Computed values

According to DFT (PBE), ordered AlP₀.₂As₀.₈ (R3m, no. 160) has a formation energy from the elements of -0.51 eV per atom.
According to GLLB-SC, ordered GeS₀.₅Te₀.₅ (Cm, no. 8) has a m_e* of 0.24 mₑ.